formula  space group  system  theory  remark  result
MgNi3B2  P6422  r2SCAN-optimized geometry  LAK + Boltzmann transport with a constant mean free path  the same calculation in r2SCAN missed its lab check; so anisotropic that a polycrystal's value can lie far from the mean  ordinary weak-field Hall coefficient at 295 K (negative if electron-like) (field along a) 20.9 ×10⁻¹⁰ m³/C; ordinary weak-field Hall coefficient at 295 K (negative if electron-like) (field along c) -9.13 ×10⁻¹⁰ m³/C; ordinary weak-field Hall coefficient at 295 K (negative if electron-like) (averaged over directions) 10.9 ×10⁻¹⁰ m³/C
solid W(NtBu)2(py)2Cl2  -  molecular crystal, space group Pna21, 4 formula units per primitive cell  r²SCAN+rVV10//rev-vdW-DF2  the same calculation in rev-vdW-DF2 missed its lab check on differences between like compounds  static sublimation energy (no vibrations) 159.3 kJ/mol; sublimation enthalpy at 298 K (estimated as the static energy minus 2RT) 154.3 kJ/mol
ZrC  Fm-3m  coherent (111) twin boundary with anions at the boundary plane  PBEsol on r²SCAN geometries  not checked against measurements  fault energy 1966 mJ/m²
gaseous WOCl4(NHMe2)  -  name: tetrachloro(dimethylamine)oxotungsten  ωB97X-D3(BJ)  -  zero-point energy 2.890 eV
cleavage of the Si–Ge bond by aqueous OH⁻ in the SiH2(GeH3)-GeH3 cluster model of SiGe  -  with 3 extra explicit water molecules and 1 M etchant, via an associative route  r²SCAN-D4/SMD//B3LYP-D4  this method missed its lab check; ωB97M-V's barriers for Ge and SiGe are far above those from measured etch rates  Gibbs energy barrier at 25 °C (largest rise from the reactants or any minimum reached first) 51.5 kJ/mol; log10 of the Eyring rate per bond in s⁻¹ (25 °C, 1 mol/L of etchant) 3.8
Al(111) with 3.6 F per nm² on its terrace  -  etch step *AlF + *F → AlF2(g) (the Al is an adatom, and takes F from the terrace), 1.10 nm² cell  RPBE//r²SCAN+rVV10  not checked against measurements; the open-shell product is less sure  reaction energy (to the separated products) 1.13 eV; desorption energy of the gaseous product 1.70 eV
low-density amorphous InGaZnO4 (4.75 g/cm³)  -  Zn atom (bonded to 4 O at 1.94 to 2.12 Å), undefected host, quenched structure no. 5  HSE06 on r²SCAN geometries  such values missed their lab check; a learned potential made the glass  quadrupole coupling C_Q of ⁶⁷Zn 24.3 MHz
InP (001) (2x4 mixed-dimer reconstruction, otherwise clean)  -  reaction AsH2C(CH3)3(g) + CH3* → AsHC(CH3)3* + CH4(g) (exchange with a surface group; the molecule's H atom bonds to the surface group's C atom, and the rest of the molecule stays on the surface) at a surface In atom, neighbouring P atom carrying H, lateral cell area 2.77 nm²  RPBE//r²SCAN+rVV10  not checked against measurements  adsorption energy before reaction (negative if bound) 0.07 eV; reaction energy (from the separated reactants to the separated products) -0.49 eV; reaction energy (from the separated reactants to the adsorbed products, before desorption) -0.42 eV; desorption energy of the gaseous product -0.07 eV
monoclinic ZrO2(001) ALD starting surface with 7.5 bridging hydroxyls (OH) per nm²  -  reaction O-H* + Ti(OiPr)4 → O-Ti(OiPr)3* + iPrOH (first ligand exchange), in-plane supercell area 1.07 nm²  HSE06-D3(BJ)//r²SCAN+rVV10  not checked against measurements  adsorption energy before reaction (negative if bound) -2.57 eV; reaction energy (from the separated reactants to the separated products) -1.25 eV; reaction energy (from the separated reactants to the separated products, at the best site found) -2.49 eV; reaction energy (from the separated reactants to the adsorbed products, before desorption) -2.36 eV; desorption energy of the gaseous product 1.12 eV
wz-Al0.83Sc0.17N with a cation-site La concentration of 12.5%  -  fully relaxed Al34Sc8La6N48 supercell, one special quasi-random structure  LDA  -  static permittivity perpendicular to c (at fixed strain) 11.84; static permittivity along c (at fixed strain) 15.40
Ag interstitial in a-Na2Si2O5  -  defect charge +1, energetically preferred site of each cell, arithmetic mean over cells  r²SCAN  this method missed its lab check; a learned potential made the glass  distance from Ag to its nearest atom 2.17 Å
H-passivated Si(100)-2×1 with each dimer atom bonded to one H  -  methylsilane adsorbed, at a gas pressure of 10 Pa, in a 1.18 nm² simulation cell  transition-state theory on HSE06-D3(BJ)//r²SCAN+rVV10  not checked against measurements  log10 of the equilibrium fractional coverage by the intact molecule, ignoring reactions (250 °C) -8.1
gas-phase protolysis InCp + HCOOH → In(HCOO) + CpH  -  -  ωB97X-D3(BJ)  -  In-C distance (reacting bond in the first reactant) 2.59 Å; In-C Mayer bond order (reacting bond in the first reactant) 1.35; Hirshfeld charge on the In in the first reactant 0.23 e; H-O distance (reacting bond in the second reactant) 0.97 Å; H-O Mayer bond order (reacting bond in the second reactant) 0.95
aqueous [Co(C3H2O4)(OH)(H2O)3]⁻  -  octahedral, quartet, ligand bound by 2 carboxyl O; ligand, in any protonation state: malonate  B3LYP-D4/C-PCM with no outer waters  -  O-H bond length of the most positive H 0.971 Å; zero-point energy 364.6 kJ/mol; coordination number of Co 6
cleavage of the Si–O bond by aqueous OH⁻ in the Si(OSiH3)3-OSiH3 cluster model of SiO2  -  with 3 extra explicit water molecules and 1 M etchant, via an associative route  r²SCAN-D4/SMD//B3LYP-D4  this method missed its lab check  Gibbs energy barrier at 25 °C (largest rise from the reactants or any minimum reached first) 52.7 kJ/mol; log10 of the Eyring rate per bond in s⁻¹ (25 °C, 1 mol/L of etchant) 3.6
zinc-blende SiGe  -  Cu at the Si position (CuSi), an ordered alloy, charge 0, spin 1/2, about Cs symmetry, nucleus: Cu with 4 Ge at 2.33 to 2.39 Å, part of the defect, 2.39 Å from the atom with the most spin  DD-PBE0 on HSE06 geometries  not checked against measurements; not the lowest state that a search found; not HSE06's ground state; probably depends on the cell's size; a mean over unlike nuclei or directions; sensitive to the k-mesh; rough, as it's sensitive to the k-mesh; the sign means little, as η is near 1  quadrupole coupling eQVzz/h of ⁶³Cu 34.0 MHz